antipolar orthorhombic (Pbca) HfO2 with Al on 12.5% of the cation sites and compensating vacancies on 3.12% of the O sites, with the dopants filling adjacent cation planes in turn, normal to the polar phase's c axis, stress-free, Hf28Al4O62 cell
functional: DFT (LDA)
remark: not checked against measurements
theoretical bandgap (counting any defect levels): 4.0 eV

Cu(111) with W in a quarter of its top layer
functional: r2SCAN+rVV10
remark: the added element's arrangement is assumed
vacuum work function: 4.9 eV

the gas-phase dissociative ionization e⁻ + ZrCp2 → ZrCp + Cp⁺ + 2 e⁻
functional: B2GP-PLYP-D3(BJ)//ωB97X-D3(BJ)
remark: not checked against measurements; a ground state's spin is unsure
thermochemical onset at 0 K: 13.29 eV

one extra Al atom in carbon-doped silicon oxide (SiCOH) with a 1:3 methyl-to-Si ratio, charge +2, mean over cells' lowest sites
functional: DFT-r2SCAN
remark: this method missed its lab check; the glass is a bond-switching model
minimum interatomic distance to Al: 1.83 Å

N occupying the oxygen site in amorphous 3:1:1 In-Ga-Zn oxide, at an O site originally bonded to In at 2.06 Å, In at 2.06 Å, In at 2.17 Å, Fermi level at the conduction band minimum, against ½N2 and ½O2
functional: DFT-r2SCAN
remark: a learned potential made the glass; not checked against measurements, and a related check on crystals missed; one site in one model
defect formation energy E^f[X^q] for q = +1: 4.71 eV
defect formation energy E^f[X^q] for q = -1: 4.05 eV

Ru [P63/mmc], free-standing 0.47 nm diameter [10-10] nanowire, 6 atoms per repeat, 300 K, current along the wire
functional: RPBE on rescaled r2SCAN geometries
remark: not checked against measurements
Sharvin conductance: 2.83 G₀
ballistic conductance normalised to cross-sectional area: 1.24 ×10¹⁵ S/m²
ratio of ballistic conductance per cross-sectional area to that of the bulk: 0.896
ratio of electrical conductivity to that of the bulk for a common constant relaxation time: 0.424
percentage of ballistic conductance carried by majority-spin electrons: 35 %

211 MAX phase Ta2AlC
functional: r2SCAN + Boltzmann transport
remark: this method missed its lab check
a-axis electron mean free path at 295 K, ρλ/ρ_ph: 10.5 nm
phonon-limited electron mean free path at 295 K along the c axis, calculated as ρλ divided by the phonon-limited resistivity: 8.96 nm
a-axis electron mean free path at 295 K (current-weighted average): 11.5 nm
λ_e along c (current-weighted, T = 295 K): 9.64 nm

an extra H atom in amorphous Mo2C, in one cell, at the highest saddle of the easiest endless path, with nearby atoms Mo 1.75, Mo 1.80, Mo 1.81 Å away, without zero-point energy
functional: DFT-r2SCAN
remark: not checked against measurements; for H in metallic glasses such barriers are mostly above the measured ones; a learned potential made the glass
permeation activation energy E_P per atom with respect to H2 gas: 0.71 eV
diffusion barrier: 0.85 eV

α-cristobalite SiO2(101) surface with a coverage of 4.9 F/nm², etch step (*O)3SiF + Cl(g) → (*O)2SiClF + *O• (Cl• breaking the Si-O back bond, from the Si side), 1.63 nm² cell
functional: HSE06-D3(BJ)//r2SCAN+rVV10 with a ωB97M-V cluster correction
remark: r2SCAN+rVV10 missed its lab check on barriers; a lower path may exist; semilocal DFT tends to lower or remove radicals' barriers
energy barrier from the adsorbed reactants to the transition state: 1.71 eV
backward barrier: 0.46 eV
overall activation energy (maximum energy increase from any state to any subsequent state): 1.71 eV

AlHI2/Mo(110)
functional: optB88-vdW//rev-vdW-DF2
remark: the same calculation in rev-vdW-DF2 missed its lab check; a bond is so stretched that an adsorbate may be little more than its pieces; some starts fell apart, so it may be short-lived
ΔE_ads (negative for stable adsorption): -4.04 eV
E_f [reference phases: Al(s), HI(g), H2(g)]: -5.67 eV

non-crystalline In–Ga–Zn oxide with [In]:[Ga]:[Zn] = 2:1:3, O atom (bonded to 2 Ga and 1 Zn; 3.90 Å from the defect) at an O vacancy (charge +2; the missing O was bonded to 1 In, 1 Ga and 2 Zn; nearest metals Zn at 2.1 Å, Zn at 2.2 Å, In at 2.4 Å, Ga at 2.5 Å and In at 3.0 Å)
functional: DFT-r2SCAN
remark: not checked against measurements; a learned potential made the glass; without the cell's charged background, about 0.2 eV higher per unit of positive charge; with the core hole its sign may differ
initial-state O 1s core-level shift (CLS) from the mean O binding energy in the defect-free film: 0.28 eV
O 1s binding energy shift in the initial-state approximation, relative to the same atom without the defect: 0.21 eV

polar orthorhombic (Pca21) ZrO2 with Y on 18.8% of the cation sites and compensating vacancies on 4.69% of the O sites, stress-free, one quasi-random Zr26Y6O61 cell, single domain, axis 1 the long one and 3 along the polarization as counted from fluorite
functional: DFT-r2SCAN
remark: not checked against measurements; the polar phase is strongly distorted; a more distorted form of the stress-free polar phase is lower
piezoelectric coefficient e33: 0.01 C/m²
piezoelectric coefficient e31: 0.47 C/m²
piezoelectric coefficient e32: -0.29 C/m²
piezoelectric coefficient e15: 0.19 C/m²
piezoelectric coefficient e24: 0.80 C/m²

free pair of neutral barium and bismuth atoms, lowest electronic state found, spin-unrestricted
functional: scalar-relativistic r2SCAN
expectation value of the total spin-squared operator S² at r = 2.6 Å: 0.76
expectation value of the total spin-squared operator S² at r = 2.8 Å: 0.76

anatase titanium(IV) oxide, Mg_Ti
functional: DFT-HSE06
remark: this charge state isn't settled
shortest Mg–O separation, defect charge +4: 1.88 Å
magnitude of the Mg displacement from its lattice site for defect charge +4: 0.29 Å
shortest Mg–O separation, defect charge +3: 1.88 Å
magnitude of the Mg displacement from its lattice site for defect charge +3: 0.27 Å
shortest Mg–O separation, defect charge +1: 1.89 Å
magnitude of the Mg displacement from its lattice site for defect charge +1: 0.51 Å

bare NiSi (010) substrate (Pnma axes, b < a, c), Zr atom (bonded to 4 Cl, and to 2 Si and 3 Ni of the surface) of intact adsorbed ZrCl4, coverage 0.89 per nm²
functional: RPBE ΔSCF on r2SCAN+rVV10 geometries
remark: its lab check passed, but had no case like this; the thin slab distorts; the surface is metastable, as it has a lower form; its calibration, in a metal, may not carry over; a bond of the surface opens; less sure for a transition metal in a compound
binding energy E_b of the zirconium 3d5/2 level with respect to the Fermi energy after calibration to one experimental line: 180.58 eV

one Pd atom on free-standing graphene with a single C vacancy whose 3 rim atoms are replaced by N
functional: r2SCAN+rVV10
remark: this method missed its lab check
binding energy at the most stable site, relative to the free atom (positive = bound): 2.97 eV
transition-state energy for penetration relative to the free atom: -0.11 eV
ΔE at the most stable site vs. bulk Pd: 1.47 eV
ΔE_TS for passing through the sheet (ref. bulk Pd): 4.33 eV
lowest-energy-site energy with respect to an adatom on the pristine monolayer: -1.46 eV
ΔE_TS for passing through the sheet (ref. adatom on pristine sheet): 1.41 eV